We ran r2SCAN on interstitial B at the coincidence heterointerface joining Al-terminated θ-phase CuAl2(001) to N-terminated WC-structured TaN(0001) (Γ = 1/1.08 atoms/nm², 3:15 interface supercell, twisted by 15°, TaN lattice strained 0.1% and -3.7%) (remark: this method missed its lab check; an idealized interface, with no sites tried inside the TaN; may depend strongly on the coverage; the conductor would break within itself first; the fracture surfaces are metastable) and found that its Rice-Wang change in the work of separation per solute atom (negative if embrittling) (solute on the CuAl2 fracture surface) is -0.30 eV and its change in the work of separation per area (solute on the CuAl2 fracture surface) is -0.04 J/m².
We ran rev-vdW-DF2 on an ordered monolayer of the alkyne C12H5F17 (R-C≡CH → RCC* + ½ H2, R = 1H,1H,2H,2H-perfluorodecyl) on clean gold (111) surface (coverage 3.43 molecules nm⁻², 1 per surface cell) (remark: not checked against measurements; without the herringbone reconstruction) and found that its reaction energy per molecule (from the uncoated surface and the gas, negative if favourable) is -0.57 eV, its reaction energy per area (from the uncoated surface and the gas, negative if favourable) is -1.9 eV/nm² and its work function of the uncoated surface is 5.47 eV.
We ran PBEsol on HSE06 geometries on a Si–Cu defect pair (SiZn–CuZn) in wurtzite zinc monoxide (charge +2, spin 1/2, about C1 symmetry, nucleus: Cu with 3 O at 1.88 to 1.89 Å, part of the defect and with the most spin) (remark: transition-metal guests' couplings missed their lab check; much of the isotropic part may be the PAW potential's error; the orbital term is left out, and may be large) and found that its isotropic ⁶³Cu hyperfine coupling a is -177 MHz.
We ran HSE06 on a H–Zn defect pair (H_i–Zn_Al) in wurtzite aluminium nitride (P63mc, no. 186) (charge -1, spin 1/2, about Cs symmetry, nucleus: Al with 4 N at 1.84 to 1.91 Å, 3.9 Å from the atom with the most spin, mean of 2 alike) (remark: this charge is never the stable one; the isotropic part lacks core polarization) and found that its principal ²⁷Al hyperfine value (smallest in size) is 34.5 MHz, its principal ²⁷Al hyperfine value (middle in size) is 34.6 MHz and its principal ²⁷Al hyperfine value (largest in size) is 45.1 MHz.
We ran r²SCAN+rVV10 on rescaled rev-vdW-DF2 geometries on a single Sn-for-Ti substitution 3.1 Å under the mixed Si–Ti termination of TiSi(210) (lattice parameters b < c < a) (remark: the same calculation in rev-vdW-DF2 missed its lab check on pure metals) and found that its substitution energy (Sn taken from solid α-Sn, Ti returned to solid Ti) is 4.21 eV and its segregation energy (from the like site 5.1 Å deep, negative if this site is favored) is -0.68 eV.
When a H–Be defect pair (H_i–Be_C) in cubic diamond (carbon) (M_tot = 1 μ_B at q = 0, M_tot = 0 μ_B at q = -1) is calculated with r2SCAN, the mass-weighted displacement ΔQ between the charge states (0/-1) is 0.38 amu^½ Å and the largest displacement of an atom between the charge states (0/-1) is 0.08 Å.
When N on O's site next to a vacancy of O in rutile GeO2 (P42/mnm) (charge 0, spin 1/2, about C2v symmetry, nucleus: Ge with 6 O at 1.87 to 1.92 Å, 5.33 Å from the atom with the most spin, mean of 4 alike) is calculated with HSE06 (remark: this charge is never the stable one), the quadrupole coupling eQVzz/h of ⁷³Ge is 18.9 MHz, the field-gradient asymmetry η is 0.72, the net spin on the atom (in its Voronoi cell) is 0.003 electrons, the net s spin on the atom (in its PAW sphere) is 0.003 electrons and the net p spin on the atom (in its PAW sphere) is 0.001 electrons.
When one impact of a neutral 25 eV Ar atom on bare Si(100), with buckled dimers (p(2×2)) (incident at 55° from the normal, on a line that passes 0.80 Å from Si at the top and 1.31 Å from Si 1.4 Å below the top, slab at 0 K, at the moment of the greatest force on the projectile) is calculated with PBEsol on r²SCAN geometries (remark: not checked against measurements; one trajectory, not a mean), the potential energy (relative to the slab at rest and the projectile far away) is 6.56 eV.
When gaseous TeCl(OSiMe3) (name: chloro(trimethylsiloxo)tellurium) is calculated with G0W0@ωB97X-D3(BJ)//ωB97X-D3(BJ), the binding energy of occupied level 1 (counted from the highest, with levels of like energy grouped) is 8.2 eV.
When an In atom (bonded to 6 O at 2.13 to 2.24 Å) in amorphous In-Ga-Zn-O (In:Ga:Zn = 10:1:1) (sample 5, generated by quenching, no defect introduced) is calculated with LAK on r²SCAN geometries (remark: such values missed their lab check, which had only other elements; a learned potential made the glass), the quadrupole coupling C_Q of ¹¹⁵In is 96 MHz.
We ran RPBE//r²SCAN+rVV10 on the reaction GeH4(g) → GeH3* + H* (dissociative adsorption; GeH3 goes to the N atom and H to the Ga atom) at two top atoms that face each other across a trough (bare Ga and bare N) on clean GaN(10-10) (1.32 nm² cell) (remark: r2SCAN+rVV10 missed its lab check on barriers) and found that its activation barrier (from the adsorbed state) is 0.40 eV, its transition-state energy (relative to the separated reactants) is 0.43 eV and its reverse barrier is 0.96 eV.
When the band of the symmetric Mo-O stretch of O bonded to In and Mo (one mode per cell) at the reacting site after the step MoO2Cl2 → MoO2Cl* + Cl* on bare bixbyite In2O3(111) (1.8 nm² cell) is calculated with rev-vdW-DF2 (remark: such values missed their lab check in r2SCAN+rVV10; other bonds also changed, which the equation doesn't show; the product may have lower forms), the harmonic wavenumber is 914 cm-1.